Simulation summary

GaAl3P4 (P-43m) by r²SCAN => mean electron effective mass 0.59 electron masses
BaHf4(PO4)6 (No. 148) by r²SCAN => mean electron effective mass 3.60 electron masses
YAg5Cl8 (No. 82) by r²SCAN => mean electron effective mass 0.34 electron masses
Ba4Sn3VO12 (I4/mmm) by r2SCAN+U => mean electron effective mass 9.60 electron masses
PbO (No. 63) by r2SCAN+rVV10 => mean electron effective mass 0.42 electron masses
Ag3RuCl2F6 (No. 12) by r²SCAN => mean electron effective mass 11.00 electron masses
Na5UO5 (No. 12) by r2SCAN+U => mean electron effective mass 0.79 electron masses
K2MnTe2 (No. 72) by r2SCAN+rVV10 => mean electron effective mass 5.80 electron masses
TlCaVF6 (No. 74) by r2SCAN+U => mean electron effective mass 41.00 electron masses
Na2TlCl5 (No. 63) by r2SCAN+rVV10 => mean electron effective mass 0.69 electron masses
Na3Dy3SnSe8 (No. 166) by r2SCAN+rVV10 => mean electron effective mass 0.25 electron masses
FrCuVF6 (No. 74) by r2SCAN+U => mean electron effective mass 17.00 electron masses
TmBO3 (No. 15) by r²SCAN => mean electron effective mass 1.50 electron masses
CuBe2GaSe4 (No. 121) by r²SCAN => mean electron effective mass 0.49 electron masses
Sr2LuOsO6 (No. 14) by r²SCAN => mean electron effective mass 0.88 electron masses
Cs2Hg2F7 (No. 2) by r²SCAN => mean electron effective mass 8.60 electron masses
Cs3ScSe3 (No. 12) by r2SCAN+rVV10 => mean electron effective mass 2.20 electron masses
Cs2PbICl3 (No. 107) by r2SCAN+rVV10 => mean electron effective mass 0.42 electron masses
AcMgPuO6 (P312) by r²SCAN => mean electron effective mass 12.00 electron masses
Na2Ca3PaSe6 (No. 12) by r2SCAN+rVV10 => mean electron effective mass 4.40 electron masses
NaCO2Cl (No. 12) by r²SCAN => mean electron effective mass 0.59 electron masses
Mg2CdSnCl8 (P2/m) by r2SCAN+rVV10 => mean electron effective mass 1.00 electron masses
Ca2CrNbO6 (No. 87) by r2SCAN+U => mean electron effective mass 0.71 electron masses
GaAlO3 (Pna21) by r²SCAN => mean electron effective mass 0.34 electron masses
C15H12AgN3O3S (No. 2) by r2SCAN+rVV10 => mean electron effective mass 7.80 electron masses
CaBr2·H2O (No. 62) by r2SCAN+rVV10 => mean electron effective mass 0.71 electron masses
Na2CaBiH (No. 123) by r²SCAN => mean electron effective mass 0.46 electron masses
NaInGa2I4 (P2/m) by r2SCAN+rVV10 => mean electron effective mass 0.29 electron masses
LaAc(AsO4)2 (No. 119) by r²SCAN => mean electron effective mass 0.53 electron masses
FeNpBr6 (No. 162) by r2SCAN+U+rVV10 => mean electron effective mass 17.00 electron masses
Na2PtH4 (No. 139) by r²SCAN => mean electron effective mass 0.57 electron masses
Sc2VO4(AsO4) (No. 119) by r²SCAN => mean electron effective mass 2.00 electron masses